First-principles data

With DFT-LDA, we obtain for SiAs [Pnnm] (at 8 GPa) an electronic DOS in a window of about ±0.2 eV centered on the Fermi energy of 0.218 states/eV per atom.
Calculations on tetragonal Li₂AuS₂ [I4/mmm] with rev-vdW-DF2 yield an electronic DOS in a window of about ±0.2 eV centered on the Fermi energy of 0.377 states/eV per atom.
Calculations on CrB-type NbB with GGA-PBEsol yield an electronic DOS in a window of about ±0.2 eV centered on the Fermi energy of 0.239 states/eV per atom and an average Fermi velocity of 5.956 10⁵ m/s.
Calculations on SmCuO3 [Pm-3m] with PBEsol+SOC yield an electronic DOS in a window of about ±0.2 eV centered on the Fermi energy of 1.529 states/eV per atom, a largest local magnetic moment (spin contribution) of 5.066 μB and a maximum magnitude of the site-projected orbital moment of 1.764 μB.
Calculations on tetragonal Zn₂Pt₃Hf [P4/mmm] (on the lattice of VPt3Zn2) with r²SCAN-L yield an electronic DOS in a window of about ±0.2 eV centered on the Fermi energy of 0.386 states/eV per atom.
With r2SCAN meta-GGA, we obtain for monoclinic InGa₂Ni₆ [C2/m] an electronic DOS in a window of about ±0.2 eV centered on the Fermi energy of 0.794 states/eV per atom.
Calculations on hexagonal Cu₆AgGe [P6̄m2] with HSE06 hybrid DFT yield an electronic DOS in a window of about ±0.2 eV centered on the Fermi energy of 0.213 states/eV per atom.
Calculations on tetragonal Zr₂LaCd₃ [P4/mmm] with DFT-LDA yield an electronic DOS in a window of about ±0.2 eV centered on the Fermi energy of 1.032 states/eV per atom.